DFT results

| formula | space group | system | functional | remark | result |
|---|---|---|---|---|---|
| one Cu atom on a free-standing trigonal-prismatic (1H) WS₂ monolayer lacking one S atom in the upper face and the S atom directly beneath it | - | - | RPBE on r2SCAN+rVV10 geometries | the same calculation in r2SCAN+rVV10 missed its lab check | binding energy at the global-minimum site with respect to the free atom, positive if bound 1.89 eV; ΔE_TS for atom permeation, referenced to the gas-phase atom 2.05 eV; most favorable site energy, adatom on the perfect sheet as reference -1.35 eV; transition-state energy of through-layer migration, adatom on the pristine layer as reference 2.58 eV |
| Cu | Fm-3m | Ag-O pair (Ag on Cu's site and interstitial O), 108-site supercell, 3.01 Å apart, sharing 3 host neighbours, O beside 6 Cu | PBEsol on rescaled r2SCAN geometries | not checked against measurements | binding energy (positive for attraction) 0.119 eV |
| one Mg atom on free-standing monolayer GaS with one S vacancy in the upper face | - | - | RPBE on r2SCAN+rVV10 geometries | the same calculation in r2SCAN+rVV10 missed its lab check; a lower state that displaces an atom of the sheet isn't counted | binding energy at the global-minimum site with respect to the free atom, positive if bound 0.26 eV; most favorable site energy, adatom on the perfect sheet as reference -0.31 eV |
| one Sn atom on a free-standing 1H-WS₂ monolayer with an S tetravacancy, two adjacent sites vacant in both the top and bottom faces | - | - | r2SCAN+rVV10 | this method missed its lab check; a lower state that displaces an atom of the sheet isn't counted | binding energy at the global-minimum site with respect to the free atom, positive if bound 3.41 eV; relative energy of the deepest site (zero: Sn atom in its bulk) -0.02 eV; most favorable site energy, adatom on the perfect sheet as reference -2.40 eV |
| one Al adatom on freestanding perfect h-BN monolayer with the in-plane lattice expanded by 4% biaxially | - | - | r2SCAN+rVV10 | this method missed its lab check | binding energy at the global-minimum site with respect to the free atom, positive if bound 0.40 eV; ΔE_TS for atom permeation, referenced to the gas-phase atom 4.30 eV; relative energy of the deepest site (zero: Al atom in its bulk) 3.34 eV; saddle-point energy for Al permeation through the sheet, relative to bulk Al 8.04 eV |
| individual Cr atom on a free-standing 1H-MoS₂ membrane with a hole of one Mo atom and the six S atoms bonded to it | - | - | HSE06+rVV10 on r2SCAN+rVV10 geometries | the same calculation in r2SCAN+rVV10 missed its lab check; the empty opening is metastable | binding energy at the global-minimum site with respect to the free atom, positive if bound 4.83 eV; most favorable site energy, adatom on the perfect sheet as reference -3.61 eV |
| lone iron atom on a free-standing one-layer 1T-HfSe₂ membrane with one missing Se atom in the top face | - | - | rev-vdW-DF2 on r2SCAN+rVV10 geometries | the same calculation in r2SCAN+rVV10 missed its lab check | binding energy at the global-minimum site with respect to the free atom, positive if bound 3.91 eV; ΔE_TS for atom permeation, referenced to the gas-phase atom -2.75 eV; most favorable site energy, adatom on the perfect sheet as reference -0.25 eV; transition-state energy of through-layer migration, adatom on the pristine layer as reference 0.92 eV |
| one Al atom on free-standing monolayer 1H-WS2 with a vacancy of one W and three of its S neighbours (cut from the upper face) | - | - | RPBE on r2SCAN+rVV10 geometries | the same calculation in r2SCAN+rVV10 missed its lab check | binding energy at the global-minimum site with respect to the free atom, positive if bound 3.77 eV; ΔE_TS for atom permeation, referenced to the gas-phase atom -2.26 eV; most favorable site energy, adatom on the perfect sheet as reference -3.26 eV; transition-state energy of through-layer migration, adatom on the pristine layer as reference -1.76 eV |
| one Sn atom on free-standing graphene with a divacancy whose 4 rim atoms are replaced by O | - | - | r2SCAN+rVV10 | this method missed its lab check | binding energy at the global-minimum site with respect to the free atom, positive if bound 1.18 eV; ΔE_TS for atom permeation, referenced to the gas-phase atom 0.78 eV; relative energy of the deepest site (zero: Sn atom in its bulk) 2.21 eV; saddle-point energy for Sn permeation through the sheet, relative to bulk Sn 4.17 eV; most favorable site energy, adatom on the perfect sheet as reference -0.72 eV; transition-state energy of through-layer migration, adatom on the pristine layer as reference 1.24 eV |
| one Cs atom on a free-standing trigonal-prismatic (1H) MoSe₂ monolayer lacking one Se atom in the upper face and the Se atom directly beneath it | - | - | RPBE on r2SCAN+rVV10 geometries | the same calculation in r2SCAN+rVV10 missed its lab check | binding energy at the global-minimum site with respect to the free atom, positive if bound 2.03 eV; ΔE_TS for atom permeation, referenced to the gas-phase atom 4.21 eV; most favorable site energy, adatom on the perfect sheet as reference -1.03 eV; transition-state energy of through-layer migration, adatom on the pristine layer as reference 5.22 eV |
| Pt adatom on suspended graphene with a double vacancy in which 4 of the edge carbons are substituted by O | - | - | r2SCAN+rVV10 | this method missed its lab check | binding energy at the global-minimum site with respect to the free atom, positive if bound 2.71 eV; ΔE_TS for atom permeation, referenced to the gas-phase atom -0.32 eV; relative energy of the deepest site (zero: Pt atom in its bulk) 3.40 eV; saddle-point energy for Pt permeation through the sheet, relative to bulk Pt 5.79 eV; most favorable site energy, adatom on the perfect sheet as reference -0.96 eV; transition-state energy of through-layer migration, adatom on the pristine layer as reference 1.42 eV |
| single Li adatom on freestanding graphene with one C vacancy, lattice expanded 4% in both in-plane directions | - | - | r2SCAN+rVV10 | this method missed its lab check | binding energy at the global-minimum site with respect to the free atom, positive if bound 3.24 eV; ΔE_TS for atom permeation, referenced to the gas-phase atom -1.53 eV; relative energy of the deepest site (zero: Li atom in its bulk) -1.62 eV; saddle-point energy for Li permeation through the sheet, relative to bulk Li 0.09 eV; most favorable site energy, adatom on the perfect sheet as reference -1.48 eV; transition-state energy of through-layer migration, adatom on the pristine layer as reference 0.23 eV |